First-principles data

Crystal, System, Method, Remark, Average ECN of Al, Average Al bond length [Å], Average q_Bader(Al) [e], d_min(Al–Al) [Å], d_min(Al–V_O) [Å], Average change in the vectors between bonded atoms far from any dopant [Å]
freestanding anatase-phase (I41/amd) TiO2 nanosheet with (101) faces and 6 cation layers, "(2×1) slab cell, clean, 2 Al-for-Ti substitution and 1 V_O per 39 Å² surface unit cell, dopants at the slab centre", r2SCAN+rVV10, not checked against measurements, 4.9, 1.822, 2.50, 3.37, 2.11, 0.02
unsupported (-111) nanosheet comprising 6 cationic layers of m-ZrO2 (P21/c), "both faces carrying 2 H2O each, Al-doped (2 Al for Zr, 1 V_O) per 44 Å² cell, dopants in the outermost cation plane", r2SCAN+rVV10, not checked against measurements; includes a lasting rearrangement of the host, 4.5, 1.818, 2.49, 2.60, 2.35, 0.01
a free-standing (101) film of 6 cation layers cut from tetragonal (P42/nmc) HfO2, "indexed on a 3.6 × 3.6 × 5.2 Å cell, with 2 H2O taken up on each face, doped with 2 Al for Hf and 1 O vacancy per 45 Å² cell, dopants in the outermost cation layer at the face with the lower vacuum level before doping", r2SCAN+rVV10, not checked against measurements; includes the doped film's leaving its phase, 5.35, 1.888, 2.51, 3.57, 2.55, 0.22